First-principles data

[optB88-vdW] Tl₂SeO₄ [#62]: calculated least direct gap = 3.20 eV
[BEEF-vdW] GdB6 [Pm-3m]: bulk modulus = 168 GPa [experiment: bulk modulus 190 GPa (single crystal, 298 K, X-ray compression)]
[r2SCAN0] PtSe₂ [#164] (remark: it relaxed far from the starting structure; without LO-TO splitting): top optical phonon = 248 cm⁻¹
[HSE06 with spin-orbit coupling] Cs₂In₂(Te₄O₁₀)(TeO₃)₂ [#2], using the r²SCAN-relaxed structure: calculated least direct gap = 4.39 eV